Calculated properties

Within B2GP-PLYP-D3(BJ)//ωB97X-D3(BJ), the gas-phase dissociative ionization e⁻ + InEt2(hmds) → InEt(hmds) + C2H5⁺ + 2 e⁻ (hmds: bis(trimethylsilyl)amido) (remark: not checked against measurements) is found to have a thermodynamic threshold (T = 0 K) of 10.52 eV.
Within B2GP-PLYP-D3(BJ)//ωB97X-D3(BJ), the gas-phase dissociative electron attachment e⁻ + Ir(Me-amd)(C2H4) → Ir(C2H4)⁻ + Me-amd (Me-amd: N,N'-dimethylacetamidinato) (remark: not checked against measurements; a ground state's spin is unsure) is found to have a thermodynamic threshold (T = 0 K) of 3.36 eV.
the gas-phase dissociative ionization e⁻ + Ga(MeCp) → Ga + MeCp⁺ + 2 e⁻ was studied in ωB97M-V//ωB97X-D3(BJ) (remark: not checked against measurements; a ground state's spin is unsure), where its thermodynamic threshold (T = 0 K) equals 11.50 eV.
Within ωB97M-V//ωB97X-D3(BJ), the gas-phase dissociative electron attachment e⁻ + Si(nPr)Cl3 → SiCl3⁻ + nPr (remark: not checked against measurements) is found to have a thermodynamic threshold (T = 0 K) of 0.93 eV.
the gas-phase dissociative electron attachment e⁻ + CF3CH=CHF → CF3 + CHF=CH⁻ (parent molecule: (E)-1,3,3,3-tetrafluoropropene) was studied in ωB97M-V//ωB97X-D3(BJ) (remark: not checked against measurements), where its thermodynamic threshold (T = 0 K) equals 3.27 eV.
the gas-phase dissociative ionization e⁻ + Ir(C5Me5)(CO) → Ir(C5Me5)⁺ + CO + 2 e⁻ was studied in r2SCAN-D4//ωB97X-D3(BJ) (remark: not checked against measurements; a ground state's spin is unsure), where its thermodynamic threshold (T = 0 K) equals 8.97 eV.
Within r2SCAN-D4//ωB97X-D3(BJ), dissociative electron ionization of gaseous CF3CH2CHF2 to CF3, rearranged CHF2CH2⁺ and 2e⁻ (parent molecule: 1,1,1,3,3-pentafluoropropane) is found to have a thermodynamic threshold (T = 0 K) of 11.46 eV.
Within B2GP-PLYP-D3(BJ)//ωB97X-D3(BJ), the gas-phase dissociative ionization e⁻ + AlH(iBu) → Al(iBu) + H⁺ + 2 e⁻ (remark: not checked against measurements) is found to have a thermodynamic threshold (T = 0 K) of 15.58 eV.
the gas-phase dissociative electron attachment e⁻ + SbH2(SMe) → SbH2⁻ + SMe was studied in r2SCAN-D4//ωB97X-D3(BJ) (remark: not checked against measurements), where its thermodynamic threshold (T = 0 K) equals 0.99 eV.
Within r2SCAN-D4//ωB97X-D3(BJ), e + MoCl(NH2) → Cl + Mo(NH2)+ + 2e (dissociative ionization, gas phase) (remark: not checked against measurements) is found to have a thermodynamic threshold (T = 0 K) of 11.24 eV.
Within ωB97M-V//ωB97X-D3(BJ), the gas-phase dissociative electron attachment e⁻ + Cp → C5H4 (SMILES [C]1C=CC=C1) + H⁻ (parent molecule: cyclopentadienyl radical) (remark: not checked against measurements) is found to have a thermodynamic threshold (T = 0 K) of 4.08 eV.
Within B2GP-PLYP-D3(BJ)//ωB97X-D3(BJ), the gas-phase dissociative electron attachment e⁻ + Hf(OH)2 → Hf(OH)⁻ + OH (remark: not checked against measurements) is found to have a thermodynamic threshold (T = 0 K) of 5.80 eV.
Within PBE0-D3(BJ)//ωB97X-D3(BJ), the gas-phase dissociative electron attachment e⁻ + ZnH(OiPr) → ZnH + OiPr⁻ (remark: not checked against measurements) is found to have a thermodynamic threshold (T = 0 K) of 1.96 eV.
electron ionization of gaseous TeCl with loss of a neutral chlorine atom to leave Te⁺ + 2e⁻ was studied in ωB97M-V//ωB97X-D3(BJ) (remark: not checked against measurements), where its thermodynamic threshold (T = 0 K) equals 11.65 eV.
Within CCSD(T)//ωB97X-D3(BJ), O⁻ formation from gaseous ReOCl3 by electron-induced ion-pair dissociation, leaving ReCl3⁺ (remark: not checked against measurements; some of this molecule's thresholds have a large triples correction) is found to have a thermodynamic threshold (T = 0 K) of 13.20 eV.
Within ωB97M-V//ωB97X-D3(BJ), F⁻ formation from gaseous C2F3 by electron-induced ion-pair dissociation, leaving CF2C⁺ (parent molecule: trifluorovinyl radical) (remark: not checked against measurements) is found to have a thermodynamic threshold (T = 0 K) of 11.79 eV.